Calculated properties

RbCuScTe3 (space group Cmcm); r2SCAN+rVV10; ΔH_f: -1.00 eV per atom
Sr₂NbVO₆ (space group I4/m, No. 87); r2SCAN+U; ΔH_f: -3.18 eV per atom
Ca₂MgPd₃ (space group R3̄m, No. 166); r²SCAN; ΔH_f: -0.69 eV per atom
BaZnS₂ (space group Pnma, No. 62); r2SCAN+rVV10; ΔH_f: -1.67 eV per atom
RaCeS₃ (space group Pnma, No. 62); r2SCAN+rVV10; ΔH_f: -2.20 eV per atom
Ba₂SrMg₉ (space group R3̄m, No. 166); r²SCAN; ΔH_f: -0.06 eV per atom
MgCo₂Al₉ (space group P6/mmm, No. 191); r²SCAN; ΔH_f: -0.20 eV per atom
YRh₃SiB (space group P6̄m2, No. 187); r²SCAN; ΔH_f: -0.87 eV per atom
Rb₂GaPu₃O₁₂ (space group C2/m, No. 12); r2SCAN+U; ΔH_f: -2.36 eV per atom
Na₄LiNi₅O₁₀ (space group C2/m, No. 12); r2SCAN+U; ΔH_f: -1.38 eV per atom
ScPd₅Zn₄ (space group P4/mmm, No. 123); r²SCAN; ΔH_f: -0.65 eV per atom
Zn₃Ga₃Al (space group P6₃/m, No. 176); r²SCAN; ΔH_f: 0.13 eV per atom
PdIrTe3 (space group Cmc21); r²SCAN; ΔH_f: -0.32 eV per atom
KYTeSe (space group R3m, No. 160); r2SCAN+rVV10; ΔH_f: -1.85 eV per atom
RbKFeO₃ (space group P1̄, No. 2); r2SCAN+U; ΔH_f: -1.59 eV per atom
Cs2AgF3 (space group C2/c); r²SCAN; ΔH_f: -2.26 eV per atom